DFT results

Crystal; Symmetry; System; Method; Result
ordered In₀.₅Ga₀.₅P; P-4m2; Si dopant on a P site (next to 4 In), on 1 of 12 sublattice sites; PBEsol; substitution energy 1.53 eV
delta-Y₄Zr₃O₁₂; -; -; PBEsol; formation enthalpy -3.57 eV atom⁻¹